Calculated properties

## solid Os(cod)(C6H4F2) (C6H4F2 has SMILES Fc1ccc(F)cc1), molecular crystal, space group P212121, 4 formula units per primitive cell, hypothetical packing copied from the Ru analogue
rev-vdW-DF2 results
mean Os-C bond length: 2.214 Å
shortest intermolecular C-H contact: 2.59 Å
shortest intermolecular F-H contact: 2.36 Å
shortest intermolecular H-H contact: 2.11 Å

## solid Os(C5Me5)(C11H11) (C11H11 has SMILES Cc1ccc(C)[c-]2cccc12), molecular crystal, space group P21/c, 4 formula units per primitive cell, hypothetical packing copied from the Ru analogue
rev-vdW-DF2 results
mean Os-C bond length: 2.202 Å
shortest intermolecular C-H contact: 2.62 Å
shortest intermolecular H-H contact: 2.21 Å
shortest intermolecular C-C contact: 3.42 Å